First-principles data

* amorphous indium gallium zinc oxide with an atomic ratio of In:Ga:Zn = 4:1:1, O atom (bonded to 3 In and 1 Zn at 2.06 to 2.33 Å), defect-free, quenched sample 2: r2SCAN with semicore states (remark: such values missed their lab check; a learned potential made the glass) C_Q(¹⁷O) 2.46 MHz
* a-GaZnO (Ga:Zn = 5:1), O atom (bonded to 2 Ga and 1 Zn; 3.74 Å from the defect) at interstitial H (charge +1; as a hydroxyl; nearest metals Ga at 2.3 Å, Ga at 2.4 Å, Zn at 2.4 Å, Ga at 2.7 Å and Ga at 2.8 Å): HSE06 on r2SCAN geometries (remark: such values missed their lab check; a learned potential made the glass) C_Q(¹⁷O) 5.45 MHz
* a-InGaO (In:Ga = 1:5), O atom (bonded to 1 In and 2 Ga; 2.80 Å from the defect) at interstitial H (charge -1; as H on metal; nearest metals Ga at 1.5 Å, Ga at 2.5 Å, In at 2.5 Å, Ga at 3.0 Å and Ga at 3.2 Å): r2SCAN (remark: such values missed their lab check; a learned potential made the glass; usually not the lowest form at this charge; includes a lasting rearrangement of the glass) C_Q(¹⁷O) 6.34 MHz, electric field gradient asymmetry parameter 0.17
* amorphous indium gallium zinc oxide with an atomic ratio of In:Ga:Zn = 1:1:2, O atom (bonded to 1 In and 2 Ga; 2.95 Å from the defect) at interstitial H (charge -1; as a hydroxyl; nearest metals Zn at 2.6 Å, Zn at 2.6 Å, Ga at 2.6 Å, Ga at 2.6 Å and In at 2.9 Å): HSE06 on r2SCAN geometries (remark: such values missed their lab check; a learned potential made the glass; metals trap two of the electrons, and in HSE06 such forms are almost never as stable as charge +1; includes a lasting rearrangement of the glass) C_Q(¹⁷O) 5.43 MHz
* amorphous indium gallium zinc oxide with an atomic ratio of In:Ga:Zn = 5:1:3, O atom (bonded to 3 In; 3.27 Å from the defect) at an O vacancy (charge 0; the missing O was bonded to 3 In and 1 Zn; nearest metals In at 1.7 Å, In at 1.8 Å, In at 2.7 Å, Zn at 2.7 Å and In at 3.6 Å): r2SCAN (remark: such values missed their lab check; a learned potential made the glass) C_Q(¹⁷O) 4.52 MHz, electric field gradient asymmetry parameter 0.66
* a-InZnO (In:Zn = 1:2), O atom (bonded to 2 In and 2 Zn at 1.96 to 2.26 Å), defect-free, quenched sample 2: LAK on r2SCAN geometries (remark: such values missed their lab check; a learned potential made the glass) C_Q(¹⁷O) -2.93 MHz
* amorphous-phase InGaZnO4, O atom (bonded to 1 In and 2 Ga; 2.17 Å from the defect) at interstitial H (charge -1; as a hydroxyl; nearest metals Ga at 2.2 Å, Zn at 2.4 Å, Ga at 2.4 Å, In at 2.9 Å and Ga at 3.0 Å): HSE06 on r2SCAN geometries (remark: such values missed their lab check; a learned potential made the glass; metals trap two of the electrons, and in HSE06 such forms are almost never as stable as charge +1; includes a lasting rearrangement of the glass) C_Q(¹⁷O) 6.23 MHz
* amorphous indium gallium zinc oxide with an atomic ratio of In:Ga:Zn = 1:1:4, O atom (neighbours Ga at 1.85 Å (which has 4 O), Zn at 1.99 Å (4 O), Zn at 2.06 Å (4 O), Zn at 2.40 Å (4 O); 2.82 Å from the defect) at an O vacancy (charge 0; the missing O was bonded to 2 Ga and 1 Zn; nearest metals Ga at 1.4 Å, Ga at 1.6 Å, Zn at 1.7 Å, Ga at 3.1 Å and Ga at 3.5 Å): r2SCAN (remark: such values missed their lab check; a learned potential made the glass) C_Q(¹⁷O) -3.32 MHz, electric field gradient asymmetry parameter 0.87
* amorphous In-Ga-Zn oxide (In:Ga:Zn = 10:1:1), O atom (bonded to 4 In; 3.00 Å from the defect) at an O vacancy holding one H (charge +1; as H on metal; the missing O was bonded to 3 In; nearest metals In at 2.0 Å, In at 2.3 Å, In at 2.4 Å, In at 3.1 Å and In at 3.6 Å): r2SCAN (remark: such values missed their lab check; a learned potential made the glass) C_Q(¹⁷O) 3.53 MHz, electric field gradient asymmetry parameter 0.60
* amorphous indium gallium zinc oxide with an atomic ratio of In:Ga:Zn = 3:1:2, O atom (bonded to 3 In and 1 Ga; 2.89 Å from the defect) at interstitial H (charge -1; as H on metal; nearest metals Zn at 1.8 Å, In at 1.8 Å, Ga at 2.3 Å, Zn at 2.6 Å and In at 3.5 Å): r2SCAN (remark: such values missed their lab check; a learned potential made the glass; usually not the lowest form at this charge; the sign means little, as η is near 1) C_Q(¹⁷O) 1.92 MHz, electric field gradient asymmetry parameter 0.96
* amorphous indium gallium zinc oxide with an atomic ratio of In:Ga:Zn = 4:2:3, O atom (bonded to 3 In and 1 Zn at 1.91 to 2.25 Å), defect-free, quenched sample 1: LAK on r2SCAN geometries (remark: such values missed their lab check; a learned potential made the glass) C_Q(¹⁷O) -2.38 MHz
* amorphous indium gallium zinc oxide with an atomic ratio of In:Ga:Zn = 5:1:6, O atom (bonded to 4 Zn; 3.41 Å from the defect) at an O vacancy (charge +2; the missing O was bonded to 2 In and 2 Zn; nearest metals Zn at 2.0 Å, Zn at 2.4 Å, In at 2.4 Å, In at 2.7 Å and Zn at 3.0 Å): r2SCAN (remark: such values missed their lab check; a learned potential made the glass) C_Q(¹⁷O) 1.54 MHz, electric field gradient asymmetry parameter 0.59
* a-InGaO (In:Ga = 3:1), O atom (bonded to 2 In and 2 Ga at 1.85 to 2.60 Å), defect-free, quenched sample 4: r2SCAN with semicore states (remark: such values missed their lab check; a learned potential made the glass) C_Q(¹⁷O) 2.83 MHz
* amorphous indium gallium zinc oxide with an atomic ratio of In:Ga:Zn = 2:1:2, O atom (neighbours In at 2.05 Å (which has 6 O), In at 2.14 Å (5 O), In at 2.17 Å (4 O); 2.58 Å from the defect) at an O vacancy holding two H (charge 0; as two H on metals; the missing O was bonded to 2 In and 2 Zn; nearest metals In at 2.2 Å, In at 2.2 Å, Zn at 2.6 Å, Zn at 3.1 Å and In at 3.7 Å): r2SCAN (remark: such values missed their lab check; a learned potential made the glass; the sign means little, as η is near 1) C_Q(¹⁷O) 3.69 MHz, electric field gradient asymmetry parameter 0.86
* a-InGaO (In:Ga = 1:1), O atom (bonded to 3 In and 1 Ga; to 2 In and 1 Ga without the defect; 3.44 Å from the defect) at an O vacancy holding one H (charge -1; as H on metal; the missing O was bonded to 2 In and 1 Ga; nearest metals In at 1.8 Å, In at 2.1 Å, Ga at 2.1 Å, In at 3.7 Å and Ga at 3.7 Å): r2SCAN (remark: such values missed their lab check; a learned potential made the glass; metals trap two of the electrons, and in HSE06 such forms are almost never as stable as charge +1) C_Q(¹⁷O) -2.08 MHz, electric field gradient asymmetry parameter 0.31
* amorphous-phase Ga2O3, O atom (bonded to 3 Ga; 2.16 Å from the defect) at interstitial H (charge +1; as a hydroxyl; nearest metals Ga at 2.3 Å, Ga at 2.6 Å, Ga at 2.7 Å, Ga at 2.8 Å and Ga at 2.9 Å): LAK on r2SCAN geometries (remark: such values missed their lab check; a learned potential made the glass; includes a lasting rearrangement of the glass) C_Q(¹⁷O) 4.84 MHz
* amorphous In-Ga-Zn oxide (In:Ga:Zn = 2:2:1), O atom (bonded to 3 In and 1 Ga; 3.73 Å from the defect) at interstitial H (charge -1; as a hydroxyl; nearest metals Zn at 2.4 Å, Zn at 2.5 Å, In at 2.8 Å, In at 2.9 Å and In at 2.9 Å): r2SCAN (remark: such values missed their lab check; a learned potential made the glass; metals trap two of the electrons, and in HSE06 such forms are almost never as stable as charge +1; includes a lasting rearrangement of the glass) C_Q(¹⁷O) 1.09 MHz, electric field gradient asymmetry parameter 0.89
* amorphous In-Ga-Zn oxide (In:Ga:Zn = 1:3:2), O atom (bonded to 2 In and 1 Ga; 2.98 Å from the defect) at an O vacancy (charge +2; the missing O was bonded to 1 In, 1 Ga and 1 Zn; nearest metals Zn at 2.4 Å, In at 2.5 Å, Ga at 2.8 Å, Zn at 3.1 Å and Zn at 3.3 Å): HSE06 on r2SCAN geometries (remark: such values missed their lab check; a learned potential made the glass; the sign means little, as η is near 1) C_Q(¹⁷O) -5.98 MHz
* amorphous In-Ga-Zn oxide (In:Ga:Zn = 3:2:1), O atom (bonded to 1 In, 1 Ga and 2 Zn at 1.94 to 2.17 Å), defect-free, quenched sample 1: r2SCAN with semicore states (remark: such values missed their lab check; a learned potential made the glass; the sign means little, as η is near 1) C_Q(¹⁷O) 3.49 MHz
* amorphous indium gallium zinc oxide with an atomic ratio of In:Ga:Zn = 1:4:1, O atom (bonded to 1 In and 2 Ga; 3.91 Å from the defect) at interstitial H (charge +1; as a hydroxyl; nearest metals Ga at 2.5 Å, Zn at 2.5 Å, In at 3.0 Å, Ga at 3.4 Å and In at 3.4 Å): r2SCAN (remark: such values missed their lab check; a learned potential made the glass) C_Q(¹⁷O) 6.04 MHz, electric field gradient asymmetry parameter 0.40
* a-InGaO (In:Ga = 1:2), O atom (bonded to 2 In and 1 Ga; 2.55 Å from the defect) at an O vacancy holding one H (charge -1; as H on metal; the missing O was bonded to 2 In and 2 Ga; nearest metals Ga at 1.9 Å, Ga at 2.4 Å, In at 2.5 Å, In at 2.6 Å and In at 2.7 Å): LAK on r2SCAN geometries (remark: such values missed their lab check; a learned potential made the glass; metals trap two of the electrons, and in HSE06 such forms are almost never as stable as charge +1) C_Q(¹⁷O) 5.05 MHz
* a-InZnO (In:Zn = 1:5), O atom (bonded to 1 In and 3 Zn; 2.61 Å from the defect) at interstitial H (charge -1; as H on metal; nearest metals Zn at 1.6 Å, In at 2.1 Å, Zn at 2.6 Å, Zn at 3.2 Å and Zn at 3.2 Å): r2SCAN (remark: such values missed their lab check; a learned potential made the glass; usually not the lowest form at this charge) C_Q(¹⁷O) -1.69 MHz, electric field gradient asymmetry parameter 0.83
* a-InZnO (In:Zn = 2:1), O atom (bonded to 4 In at 2.09 to 2.31 Å), defect-free, quenched sample 1: r2SCAN (remark: such values missed their lab check; a learned potential made the glass; the sign means little, as η is near 1) C_Q(¹⁷O) 2.88 MHz, electric field gradient asymmetry parameter 0.92
* amorphous In-Ga-Zn oxide (In:Ga:Zn = 2:1:1), O atom (of a hydroxyl; neighbours In at 2.17 Å (which has 5 O), In at 2.29 Å (6 O), In at 2.37 Å (6 O); H at 0.986 Å; 0.99 Å from the defect) at interstitial H (charge +1; as a hydroxyl; nearest metals In at 2.5 Å, Ga at 2.7 Å, In at 2.7 Å, In at 2.8 Å and In at 3.1 Å): r2SCAN (remark: such values missed their lab check; a learned potential made the glass; the sign means little, as η is near 1) C_Q(¹⁷O) -5.14 MHz, electric field gradient asymmetry parameter 0.93